Calculated properties

RPBE//r2SCAN+rVV10 gives the etch step (*Si)2(*SiH)SiH + HF(g) + H2O(g) → (*Si)2SiHF + *SiH2 + H2O(g) (HF breaking the Si-Si dimer bond, with H2O as the proton's relay) on Si(100)-(2×1) passivated with one H per dimer atom (two per dimer) (surface unit cell of 1.18 nm²) (remark: not checked against measurements) a coadsorption energy of the two molecules before reaction (negative = bound) of -0.20 eV, a reaction energy at infinite separation of both reactants and products of -0.75 eV, a reaction energy from the separated reactants to the adsorbed products, before desorption of -0.69 eV and an E_des of the gaseous product of -0.07 eV.
HSE06-D3(BJ)//r2SCAN+rVV10 predicts that the etch step (*C)3Si(OH) + HF(g) + H2O(g) → (*C)2SiF(OH) + *CH + H2O(g) (HF breaking the Si-C back bond, with H2O as the proton's relay) on 4H-SiC(0001) with one OH bonded to every surface silicon atom (0.98 nm² supercell) (remark: not checked against measurements; on the hexagonally stacked one of this polytype's two terraces) has a coadsorption energy E_coads of both reactant molecules (negative = bound) of -0.95 eV, an energy of reaction for infinitely separated reactants and products of 1.76 eV, an energy of the separated products relative to the separated reactants for the best site found of 1.55 eV and a reaction energy from separated reactants to adsorbed products of 1.35 eV.
RPBE//r2SCAN+rVV10 gives the etch step (*O)3Si(OCH3) + HF(g) + H2O(g) → (*O)3SiF + CH3OH(g) + H2O(g) (HF replacing OCH3, with H2O as the proton's relay) on single-silanol-terminated (101) surface of α-cristobalite SiO2 with a hydroxyl density of 4.9 nm⁻² (1.63 nm² supercell) (remark: not checked against measurements) a coadsorption energy E_coads of both reactant molecules (negative = bound) of -0.86 eV, an energy of reaction for infinitely separated reactants and products of -0.45 eV, an energy of the separated products relative to the separated reactants for the best site found of -0.52 eV, a reaction energy from separated reactants to adsorbed products of -0.76 eV and a combined desorption energy of the two volatile products of 0.31 eV.
HSE06-D3(BJ)//r2SCAN+rVV10 predicts that the etch step (*N)2(*NH)SiF + HF(g) + H2O(g) → (*N)2SiF2···*NH2 + H2O(g) (HF adding across the Si-N back bond (to *NH), with H2O as the proton's relay; biaxially strained by +4%) on (0001) surface of β-Si3N4 terminated by NH2 (6.0 nm⁻²) and NH (6.0 nm⁻²) (1.62 nm² supercell) (remark: not checked against measurements) has a coadsorption energy E_coads of both reactant molecules (negative = bound) of -1.17 eV, an energy of reaction for infinitely separated reactants and products of 0.09 eV, a reaction energy from separated reactants to adsorbed products of -0.48 eV and a desorption energy of the gas-phase product of 0.57 eV.
r2SCAN+rVV10 gives the etch step (*Si)SiF3 + HF(g) + H2O(g) → *SiH + H2O(g) + SiF4(g) (HF breaking the last Si-Si back bond, with H2O as the proton's relay; once the site has reacted with 2 HF) on Si0.5Ge0.5(100)-(2×1), with one H on each dimer atom (at a site where one Si atom starts bonded to F at 1.58, F at 1.59, F at 1.59, Si at 2.33 Å, 1.22 nm² cell) (remark: not checked against measurements; one random arrangement of the alloy) a coadsorption energy of the two molecules before reaction (negative = bound) of -0.80 eV, a reaction energy at infinite separation of both reactants and products of -1.52 eV, a reaction energy from the separated reactants to the adsorbed products, before desorption of -2.10 eV and a desorption energy (E_des) of both product molecules of 0.57 eV.
r2SCAN+rVV10 gives the etch step (*Ge)2(*GeH)GeH + HF(g) + HF(g) → (*Ge)2(*GeH)GeF + HF(g) + H2(g) (HF replacing H, with a second HF as the proton's relay) on Ge(100)-(2×1), with one H on each dimer atom (1.28 nm² cell) (remark: not checked against measurements) a coadsorption energy E_coads of both reactant molecules (negative = bound) of -0.62 eV, an energy of reaction for infinitely separated reactants and products of -0.37 eV, a reaction energy from separated reactants to adsorbed products of -0.99 eV and a combined desorption energy of the two volatile products of 0.61 eV.
rev-vdW-DF2//r2SCAN+rVV10 predicts that the etch step *Ti + *OH + HF(g) + H2O(g) → *Ti-F + H2O(g) + H2O(g) (HF turning OH into H2O, with H2O as the proton's relay) on anatase TiO2(001) hydroxylated to 4.7 terminal OH per nm² (surface unit cell of 1.28 nm²) (remark: not checked against measurements) has a coadsorption energy of the two molecules before reaction (negative = bound) of -1.46 eV.
RPBE//r2SCAN+rVV10 predicts that the etch step *Ga + *OH + HF(g) + H2O(g) → *Ga-F + H2O(g) + H2O(g) (HF turning OH into H2O, with H2O as the proton's relay) on (0001) surface of GaN with three quarters of the topmost gallium atoms capped by OH and the remainder by H2O (surface unit cell of 1.05 nm²) (remark: not checked against measurements; other bonds change too; the polar slab has an unscreened field; the surface is metastable, as it has a lower form) has a coadsorption energy of the two molecules before reaction (negative = bound) of -0.61 eV.